AgLi2NbS4 (P-42m) by SCAN (remark: doubtful: the cell and its end members may not have kept one structure) -> energy of mixing ΔE_mix (reference states: Li3NbS4 and Ag3NbS4, both in space group P-43m) -9.043 meV/atom